DFT results

Crystal	Space group	System	Theory	Remark	Result
the reaction CH4* → CH3* + H* on Al-terminated RuAl(100) precovered with 5.6 CH3 per nm²	-	1.07 nm² cell	optB88-vdW//rev-vdW-DF2	the same calculation in rev-vdW-DF2 missed its lab check on clean surfaces' barriers; the layer rearranges into a higher form than its reference, and a lower one may exist	activation barrier for the back reaction starting from separately adsorbed products 1.13 eV
conversion of [TaO(OH)3(H2O)2] to [Ta(C7H5O2)(OH)4(H2O)] in water with uptake of C7H6O2 and release of H2O	-	ligand, in any protonation state: benzoate	r2SCAN-D4/SMD//B3LYP-D4 with no outer waters	not checked against measurements, and ωB97M-V/SMD's mean absolute error on binding constants is 8.1 log units	log Keq at 25 °C 5.6
cation-deficient wurtzite Al0.75Sc0.25N with 2.08% of cation sites vacant to compensate Si on 6.25% of cation sites	-	(0001)-oriented film at +2% biaxial strain, single Al32Sc12Si3N48 special quasirandom structure	r2SCAN	the same calculation in r2SCAN+rVV10 missed its lab check	square of the thickness-mode electromechanical coupling factor kt 24.1 %
Ge	Fd-3m	ordered alloy with Si on 1 of 2 Ge sites, neutral GeSi cell of symmetry F-43m, in shear on (111) along [11-2], other stresses relaxed	r2SCAN	-	interatomic distance of the most elongated Ge-Si neighbor pair at 38.5% applied shear strain 2.481 Å
cubic tantalum metal	No. 229	[1-10]-oriented step edge on the (110) face, vicinal (7 7 -2), 11.5 Å terraces, step height 1 ML, no reconstruction, avg. over Ta sites with CN = 10 for r_cut = 3.41 Å	PBEsol	-	atomic shift from the bulk-truncated position perpendicular to the vicinal plane (positive toward the vacuum) -0.10 Å; average bond length change relative to bulk -1.4 %; εd − EF (occupied states only) -1.56 eV
C	Fd-3m	interstitial Pd	r2SCAN with HSE06 band edges	a lower state may be missing; not converged with the cell's size; such peaks were too low in GaN	PL peak position for radiative hole capture by the -1 charge state 3.08 eV
the reaction Cu(P(CH3)3)(Cp)* → Cu(Cp)* + P(CH3)3* on Al-terminated θ-CuAl2(001)	-	-	harmonic transition-state theory on rev-vdW-DF2	this method missed its lab check on barriers	log10 of the forward rate constant in s⁻¹ at 200 °C 8.8; log10 of the forward rate constant in s⁻¹ at 300 °C 9.5; log10 of the forward rate constant in s⁻¹ at 400 °C 9.9; lg(k_rev/s⁻¹) at 300 °C, site-normalised, unit coverages 5.2; log10 of the probability of reaction per surface impingement from the gas at 300 °C 0.0
first transition state in the aqueous cleavage of the Ge-Ge bond of GeH(OH)2-GeH3 (a cluster model of germanium) by HF2⁻	-	3 further explicit waters, etchant at 1 mol/L, associative path; at this point: Ge-F forms	ωB97M-V/SMD//B3LYP-D4	-	WBI of the Ge–Ge bond to the leaving group 0.95; intrinsic atomic orbital partial charge on the central germanium atom 1.04 e; IAO atomic charge on the departing Ge atom 0.27 e; forming-bond Ge–F Wiberg index 0.12
the gas-phase silylation MoHCp(CO)3 + SiH4 → Mo(SiH3)Cp(CO)3 + H2	-	-	PW6B95-D3(BJ)//ωB97X-D3(BJ)	not checked against measurements	ΔrH(298 K) -34.2 kJ mol⁻¹
gas-phase dissociative attachment (e + GeH2(PH3) → PH3 + GeH2⁻)	-	-	B2GP-PLYP-D3(BJ)//ωB97X-D3(BJ)	not checked against measurements	thermodynamic threshold energy at 0 K -0.14 eV
amorphous In-Ga mixed oxide with a molar In-to-Ga ratio of 3:1	-	O atom (bonded to 2 In and 2 Ga; to 2 In and 1 Ga without the defect; 2.37 Å from the defect) at interstitial H (charge -1; as H on metal; nearest metals In at 1.8 Å, In at 1.9 Å, Ga at 2.8 Å, Ga at 3.0 Å and Ga at 3.7 Å)	r2SCAN	not checked against measurements; a learned potential made the glass; usually not the lowest form at this charge; without the cell's charged background, about 0.2 eV higher per unit of positive charge; with the core hole its sign may differ	initial-state contribution to the O 1s binding energy shift from the average over O atoms in the defect-free film -0.53 eV; ΔEB(O 1s, initial state) with respect to the same site in the defect-free cell -0.07 eV
molybdenite (molybdenum disulphide)	No. 194	Mo vacancy defect, total magnetization (μB): 1 for q = -1, 0 for q = -2	r2SCAN	the spin is unsure; an unsure charge correction	mass-weighted displacement ΔQ between charge states -1 and -2 1.08 amu^½ Å; maximum atomic displacement between charge states -1 and -2 0.04 Å
(101) surface of α-cristobalite SiO2 with 4.9 Si–H bonds per nm²	-	tricarbonyl(trimethylenemethane)ruthenium adsorbed, supercell area of 1.63 nm²	rev-vdW-DF2//r2SCAN+rVV10	not checked against measurements	molecular adsorption energy, E(surface + molecule) − E(surface) − E(molecule) -0.35 eV
Rh(acac)(CO)2/Rh(211)	-	acac: acetylacetonate	rev-vdW-DF2	some starts fell apart, so it may be short-lived	adsorption-induced change in zero-point energy -0.1 eV; q_ads (Bader) -0.62 e; work function change upon adsorption at one adsorbate per 1.78 nm² 0.03 eV; top harmonic vibrational frequency of the adsorbed species 3056 cm^-1
gas-phase dissociative electron attachment e⁻ + isoprene → CH2CHCCH2⁻ + CH3	-	parent molecule: 2-methyl-1,3-butadiene	CCSD(T)//ωB97X-D3(BJ)	not checked against measurements	thermodynamic threshold energy at 0 K 3.16 eV
gaseous YMeCl2	-	name: dichloro(methyl)yttrium	PBE0-D3(BJ)//ωB97X-D3(BJ)	not checked against measurements	ionisation energy (vertical) 9.39 eV; adiabatic IE 8.50 eV; vertical electron affinity (VEA) 1.14 eV; EA_ad 1.26 eV; negative-ion vertical detachment energy 1.40 eV
O2 adsorbed on Ru(0001) precovered with 1.3 chd per nm²	-	1.59 nm² cell, chd: 1,3-cyclohexadiene	RPBE//rev-vdW-DF2	the same calculation in rev-vdW-DF2 missed its lab check on clean surfaces; an adsorbed state may be short-lived; the search may have missed a lower arrangement of the layer	energy of adsorption (negative = exothermic) -1.50 eV
non-crystalline In–Ga–Zn oxide with [In]:[Ga]:[Zn] = 2:1:2	-	O atom (of a hydroxyl; neighbours Zn at 2.11 Å (which has 4 O), In at 2.28 Å (5 O), In at 2.48 Å (5 O); H at 0.982 Å; 0.98 Å from the defect) at interstitial H (charge +1; as a hydroxyl; nearest metals In at 2.5 Å, Zn at 2.7 Å, In at 2.8 Å, Ga at 2.9 Å and In at 3.1 Å), smeared by 1 eV, energy axis anchored to the peak position measured for ZnO	r2SCAN with a full core hole	such values missed their lab check; a learned potential made the glass	oxygen K-edge XAS onset (0.25 Mb cross-section threshold) 532.63 eV; centre of gravity of the oxygen K-edge X-ray absorption spectrum over 528–548 eV 539.17 eV; photon energy of the 1st of 5 absorption maxima at the oxygen K edge 534.1 eV; O K-edge XAS peak position (peak 2 of 5) 537.2 eV; oxygen K-edge NEXAFS peak position (3rd peak out of 5) 539.7 eV; energy of the 4th of 5 peaks in the oxygen K-edge X-ray absorption spectrum 544.3 eV
non-crystalline In–Ga–Zn oxide with [In]:[Ga]:[Zn] = 1:2:1	-	O atom (bonded to 1 In, 1 Ga and 1 Zn; 3.72 Å from the defect) at an O vacancy (charge +2; the missing O was bonded to 1 In and 2 Ga; nearest metals In at 1.8 Å, Ga at 1.9 Å, Ga at 2.2 Å, Ga at 3.5 Å and Zn at 3.7 Å)	LAK on r2SCAN geometries	such values missed their lab check; a learned potential made the glass; includes a lasting rearrangement of the glass	C_Q(¹⁷O) 4.74 MHz
a-InGaZnO4 at a low density of 5.24 g/cm³	-	O atom (bonded to 1 In, 1 Ga and 1 Zn; 3.55 Å from the defect) at interstitial H (charge -1; as a hydroxyl; nearest metals Ga at 2.5 Å, In at 2.6 Å, Zn at 2.8 Å, In at 3.0 Å and In at 3.1 Å)	HSE06 on r2SCAN geometries	such values missed their lab check; a learned potential made the glass; metals trap two of the electrons, and in HSE06 such forms are almost never as stable as charge +1	C_Q(¹⁷O) 6.18 MHz
the gas-phase reaction Se(NMe2)2 + H2O → Se(NMe2)(OH) + HNMe2	-	-	transition-state theory on PBE0-D3(BJ)//ωB97M-V	not checked against measurements; the barrier from the reactants' complex may be much higher	lg(k′/s⁻¹) at 200 °C and 100 Pa coreactant partial pressure, pseudo-first-order -11.9; lg(k′/s⁻¹) at 300 °C and 100 Pa coreactant partial pressure, pseudo-first-order -9.3; lg(k′/s⁻¹) at 400 °C and 100 Pa coreactant partial pressure, pseudo-first-order -7.4
SiC (polytype 3C, space group F-43m, dopant B, C-site dopant occupancy 3.12%, concentration 1.5×10²¹ cm⁻³)	-	neutral dopants in a periodic supercell, undoped r2SCAN lattice parameters, without SOC	r2SCAN	not checked against measurements	εv − εF for the undoped host with a jellium background at matched hole concentration 0.158 eV
amorphous MgSiO3	-	reaction Si-O + H2O → Si-OH + H-O of one molecule with one Si-O bond, at one 1.71 Å bond picked for a low product, with the attacked Si bonded to 4 O, and the leaving O to 2 Si and 1 Mg at angles of 112° and 112° to the bond	transition-state theory on r2SCAN+rVV10	not checked against measurements; a learned potential made the glass; other bonds change too; includes the molecule's move from another atom, where it may react more easily; no tunnelling or back reaction	lg A at 25 °C (prefactor A in s⁻¹, incl. ZPVE contribution) 14.5; lg A at 400 °C (prefactor A in s⁻¹, incl. ZPVE contribution) 13.9; lg A at 900 °C (prefactor A in s⁻¹, incl. ZPVE contribution) 13.7
vacancy of oxygen at the 180-degree domain wall on (010) in polar orthorhombic (Pca21) HfO2	-	local Pbca stacking, sign-flipped tetragonal mode, zero polar-layer offset, charge state +2, defect at x = 0.25, y = 0.25, z = 0.25 in the nonpolar parent cell, O site of coordination number 4, 53 Å² of wall per defect	r2SCAN on r2SCAN+rVV10 geometries	not checked against measurements; uncorrected for its images' field, which can attract the wall	E_bind (defect–wall, positive when attractive) -0.003 eV; abs(E_domain 1 − E_domain 2) of the defect 0.001 eV